* a-InZnO (In:Zn = 1:1), Zn atom (bonded to 4 O at 1.95 to 2.03 Å), defect-free, quenched sample 1: r²SCAN with semicore states (remark: such values missed their lab check; a learned potential made the glass) quadrupole coupling C_Q of ⁶⁷Zn -10.8 MHz
* a-InGaO (In:Ga = 3:1), O atom (bonded to 4 In; 3.21 Å from the defect) at interstitial H (charge -1; as a hydroxyl; nearest metals In at 2.5 Å, In at 2.5 Å, In at 2.8 Å, In at 3.0 Å and In at 3.1 Å): LAK on r²SCAN geometries (remark: such values missed their lab check; a learned potential made the glass; it may ionize in a larger cell; metals trap two of the electrons, and in HSE06 such forms are almost never as stable as charge +1; includes a lasting rearrangement of the glass) quadrupole coupling C_Q of ¹⁷O 2.25 MHz
* Br atom transfer from adsorbed TiBr₂ to the Si-terminated C54-TiSi₂(111) surface, leaving TiBr*: harmonic transition-state theory on optB88-vdW//rev-vdW-DF2 (remark: the same calculation in rev-vdW-DF2 missed its lab check on barriers) log10 of the forward rate constant in s⁻¹ (200 °C) 8.7, log10 of the forward rate constant in s⁻¹ (300 °C) 9.4, log10 of the forward rate constant in s⁻¹ (400 °C) 9.8, log10 of the backward rate constant in s⁻¹ (300 °C, per site at unit coverages) 11.0
* CaCu5-type LaCu₅: r²SCAN + Boltzmann transport (remark: this method missed its lab check; the phonons aren't converged) phonon-limited resistivity at 673 K (along a) 74.4 μΩ cm, phonon-limited resistivity at 673 K (along c) 33.2 μΩ cm, phonon-limited resistivity at 673 K (averaged over directions) 52.6 μΩ cm